With r2SCAN, we obtain for an O atom (bonded to 1 Ga and 2 Zn; 3.10 Å from the defect) at an O vacancy holding two H (charge +2; as one H on metal and a hydroxyl; the missing O was bonded to 1 Ga and 3 Zn; nearest metals Zn at 1.7 Å, Zn at 2.0 Å, Zn at 2.9 Å, Ga at 3.0 Å and Zn at 3.1 Å) in amorphous Ga-Zn-O with Ga:Zn = 1:2 (remark: such values missed their lab check; a learned potential made the glass; includes a lasting rearrangement of the glass) a nuclear quadrupole coupling constant C_Q of ¹⁷O of 3.84 MHz and a η_Q of 0.85. Calculations on an O atom (bonded to 4 Zn; 3.90 Å from the defect) at an O vacancy holding one H (charge +1; as H on metal; the missing O was bonded to 1 In and 3 Zn; nearest metals In at 1.8 Å, Zn at 2.1 Å, Zn at 2.2 Å, Zn at 2.2 Å and In at 3.3 Å) in amorphous In-Zn-O with In:Zn = 1:3 with HSE06 on r2SCAN geometries (remark: such values missed their lab check; a learned potential made the glass) yield a nuclear quadrupole coupling constant C_Q of ¹⁷O of 3.57 MHz. Calculations on an O atom (bonded to 3 In at 2.06 to 2.12 Å) in amorphous In-Ga-Zn-O (In:Ga:Zn = 5:1:6) (sample 7, generated by quenching, no defect introduced) with r2SCAN (remark: such values missed their lab check; a learned potential made the glass) yield a nuclear quadrupole coupling constant C_Q of ¹⁷O of 5.05 MHz and a η_Q of 0.29. With HSE06 on r2SCAN geometries, we obtain for an O atom (bonded to 1 In, 1 Ga and 1 Zn; to 2 Ga and 1 Zn without the defect; 3.00 Å from the defect) at an O vacancy with one H 2.7 Å away (charge -1; as H on metal; the missing O was bonded to 1 In, 1 Ga and 1 Zn; the metals nearest to the vacant site are In at 1.3 Å, Ga at 1.6 Å, Zn at 2.7 Å, In at 3.1 Å and Ga at 3.4 Å) in a-InGaZnO4 obtained at a quenching rate of 270 K ps⁻¹ (remark: such values missed their lab check; a learned potential made the glass; metals trap two of the electrons, and in HSE06 such forms are almost never as stable as charge +1) a nuclear quadrupole coupling constant C_Q of ¹⁷O of 3.84 MHz. With LAK on r2SCAN geometries, we obtain for an O atom (bonded to 2 In and 1 Zn; 3.63 Å from the defect) at an O vacancy holding two H (charge 0; as two H on metals; the missing O was bonded to 3 In; nearest metals In at 1.9 Å, In at 2.3 Å, In at 2.4 Å, Zn at 3.2 Å and Zn at 3.3 Å) in amorphous In-Zn-O with In:Zn = 1:1 (remark: such values missed their lab check; a learned potential made the glass; includes a lasting rearrangement of the glass) a nuclear quadrupole coupling constant C_Q of ¹⁷O of 3.44 MHz. Calculations on an O atom (bonded to 2 In and 2 Zn; 2.61 Å from the defect) at interstitial H (charge -1; as H on metal; nearest metals Zn at 1.6 Å, In at 2.2 Å, Zn at 2.4 Å, In at 3.1 Å and Zn at 3.1 Å) in amorphous In-Zn-O with In:Zn = 1:2 with r2SCAN (remark: such values missed their lab check; a learned potential made the glass; usually not the lowest form at this charge) yield a nuclear quadrupole coupling constant C_Q of ¹⁷O of -3.04 MHz and a η_Q of 0.24. With HSE06 on r2SCAN geometries, we obtain for an O atom (bonded to 2 In and 1 Ga; 2.51 Å from the defect) at an O vacancy holding two H (charge +2; as one H on metal and a hydroxyl; the missing O was bonded to 1 In and 2 Ga; nearest metals Ga at 1.9 Å, In at 2.2 Å, Ga at 2.5 Å, Ga at 2.8 Å and Ga at 3.6 Å) in amorphous In-Ga-O with In:Ga = 1:2 (remark: such values missed their lab check; a learned potential made the glass) a nuclear quadrupole coupling constant C_Q of ¹⁷O of -3.80 MHz. With r2SCAN, we obtain for an O atom (bonded to 4 In; to 3 In without the defect; 2.19 Å from the defect) at interstitial H (charge -1; as a hydroxyl; nearest metals In at 2.4 Å, In at 2.6 Å, In at 2.6 Å, In at 2.9 Å and In at 2.9 Å) in a-In2O3 (remark: such values missed their lab check; a learned potential made the glass; it may ionize in a larger cell; metals trap two of the electrons, and in HSE06 such forms are almost never as stable as charge +1; includes a lasting rearrangement of the glass) a nuclear quadrupole coupling constant C_Q of ¹⁷O of -3.11 MHz and a η_Q of 0.69.